oxygen vacancy in amorphous In–Ga–Zn–O (In:Ga:Zn = 3:1:1), arithmetic mean over O sites with 4-fold coordination by In by r²SCAN (remark: a learned potential made the glass; not checked against measurements) -> ΔE vs the average O site for the +2 charge state 0.07 eV
a-In-Ga-Zn-O (In:Ga:Zn = 4:2:3) containing an H_i defect, averaged over the O sites of 3 In + 1 Ga type by r²SCAN (remark: a learned potential made the glass; not checked against measurements) -> ΔE vs the average O site for the +1 charge state 0.30 eV